According to AM05, LiCa2PO in P4/mmm has a calculated smallest direct gap of 0.419 eV.

According to HSE06, SbNO in Cc has a calculated smallest direct gap of 3.051 eV.

At the GLLB-SC level, Cd2HfSnO6 in R3 shows a calculated smallest direct gap of 3.983 eV.

According to PBEsol+D3(BJ), MgPbZnSe3 in P3m1 (on the lattice of MgHgZnSe3) has a calculated smallest direct gap of 1.050 eV.

According to HISS+SOC, dolomite-type SrMgC2O6 (+2% biaxial strain in the (0001) plane, other dimensions held) has a calculated smallest direct gap of 8.249 eV.

At the r2SCAN+D3(BJ)-ATM level, Sr2ZnO2ClBr in I4mm shows a calculated smallest direct gap of 3.973 eV.

According to HSE06, InGa5As6 in P3m1 has a calculated smallest direct gap of 0.845 eV and a hole mass (harmonic mean over directions) of 0.174 m_e.

According to PBEsol, K2SCl4IBr in I4 has a calculated smallest direct gap of 1.825 eV.

At the r2SCAN level, spinel ZnGa2O4 in Fd-3m (at 6 GPa) shows a calculated smallest direct gap of 3.570 eV.

According to mBEEF, ordered Hf0.5Zr0.5O2 in P-421m has a calculated smallest direct gap of 4.367 eV.

At the rev-vdW-DF2 level, cadmium cyanamide (CdCN2) in I-4m2 shows a calculated smallest direct gap of 2.974 eV.

At the r2SCANh level, cubic zinc sulfide shows a calculated smallest direct gap of 3.384 eV. As measured, ZnS (F-43m) has a band gap of 3.8 eV (cubic, single crystal).

According to LDA, β-gallium(III) selenide in Cc has a calculated smallest direct gap of 0.954 eV. Experimentally, Ga2Se3 (Cc) has a band gap of 1.98 eV (β, 300 K, electrical).

According to HSE06, LiHgBiF6 in P3 (+1% uniaxial strain along [0001]) has a calculated smallest direct gap of 5.502 eV.

At the HISS level, InGaAl3P5 in Imm2 shows a calculated smallest direct gap of 2.618 eV.

According to r2SCAN, YScO4 in Cm has a calculated smallest direct gap of 4.155 eV.

At the HSE06 level, Y4Se3STe2 in C2 shows a calculated smallest direct gap of 2.544 eV.

At the DD-RSH-CAM level, AlB5N6 in P3m1 (+2.25% biaxial strain in the (0001) plane) shows a calculated smallest direct gap of 7.623 eV.

At the r2SCAN+D3(BJ)+SOC level, Bi3AlSe6 in R3m shows a calculated smallest direct gap of 0.171 eV.

At the LDA level, Sn2ZrS3Se3 in P3m1 (at 2 GPa) shows a calculated smallest direct gap of 0.697 eV.

At the HLE17 level, Ca3Mg2Cu2As4 in P-3m1 shows a calculated smallest direct gap of 1.121 eV.

According to optB86b-vdW, InAlN2 in Pmn21 (+0.8% uniaxial strain along [010]) has a calculated smallest direct gap of 1.057 eV. In the lab, Al0.5In0.5N (alloy, wurtzite, P63mc) shows an optical gap of 2.56 eV (film, sputtered on sapphire, degenerate n-type 10^20-10^21 cm-3, Burstein-Moss shifted).

At the HSE06 level, Ag2ZnSiS4 in Pmn21 (-1% biaxial strain in the (001) plane) shows a calculated smallest direct gap of 2.602 eV. As measured, unstrained Ag2ZnSiS4 (Pc) has an optical gap of 3.28 eV.

At the HSE06 level, Fr6H2BrCl3 in Cm (+3% biaxial strain in the (100) plane) shows a calculated smallest direct gap of 3.577 eV.